Computed values

Ga1 La2 N3 (C2/c) was studied in r²SCAN + spin-orbit coupling, where its hole-band spin splitting equals 0.00 meV, its spin-splitting coefficient αVB equals 0.00 eV Å, its energy separation of the spin-split conduction bands equals 0.00 meV and its conduction-band spin-splitting coefficient α equals 0.00 eV Å.

Within r²SCAN + spin-orbit coupling, Cs2SiO2(OH)2 (P-1) is found to have a hole-band spin splitting of 0.00 meV, a spin-splitting coefficient αVB of 0.00 eV Å, an energy separation of the spin-split conduction bands of 0.00 meV and a conduction-band spin-splitting coefficient α of 0.00 eV Å.